First-principles data

hybrid DFT (HSE06) gives PbZn2O3 (#71) a θD^el of 348.6 K.
hybrid DFT (HSE06) predicts that W2Ta3Ni (#123) has a θD^el of 302.4 K.
DFT-PBEsol predicts that PdNi2Sn (#123) has a θD^el of 383.1 K.
DFT-PBEsol gives Sr5Bi2OS (P4/mmm) a θD^el of 238.7 K.
PET-OMat-S (machine-learned potential) predicts that Ti3ZrBi2P2 (P-6m2) (P3m1 order with 23% unlike pairs) has a θD^el of 327.6 K.
DFT (r2SCAN) predicts that Ta2NbW5 (#65) has a θD^el of 323.7 K.
DFT (r2SCAN) gives TaAg (P4/mmm) a θD^el of 244.0 K.
DFT-PBEsol predicts that SrMnGa3 (Pm-3m) has a θD^el of 314.0 K.
DFT-PBEsol predicts that CaB2S4 (#66) has a θD^el of 458.7 K.
DFT-PBEsol predicts that YInHf2O7 (#74) has a θD^el of 456.6 K.
PET-OMAD-S (machine-learned potential) gives InGeP (#156) a θD^el of 245.3 K.
DFT (r2SCAN) predicts that Hf2NiSi2 (C2/m) has a θD^el of 399.0 K.
PET-MAD-S 1.6 (machine-learned potential) gives Ga2InP2As (#25) a θD^el of 336.6 K.
DFT (r2SCAN) gives LiLaSe2 (#166) a θD^el of 224.6 K.
DFT-PBEsol gives Cu3Au-type Mn3Ge a θD^el of 419.5 K.
DFT (r2SCAN) predicts that Nb3VCo2Si4 (#5) has a θD^el of 609.9 K.
PET-OMat-S (machine-learned potential) predicts that In3Al2N3P2 (#8) has a θD^el of 414.0 K.
DFT (LDA) predicts that RuIrO4 (Pmn21) has a θD^el of 496.5 K.
DFT-PBEsol predicts that LaPtGaSi (Cmcm) has a θD^el of 306.0 K.
DFT (r2SCAN) predicts that PdSi (palladium monosilicide) (#12) (constrained to the NiSi lattice) has a θD^el of 431.7 K.
DFT (r2SCAN) gives Ba2PdTe (#166) a θD^el of 167.7 K.
DFT-PBEsol predicts that ordered Cd0.6Zn0.4S0.6Te0.4 (#119) has a θD^el of 217.8 K.
DFT-PBEsol predicts that Cd5Ir6Al (Immm) has a θD^el of 270.9 K.
DFT (LDA) gives Rb2MgCl2Br2 (#139) a θD^el of 182.4 K.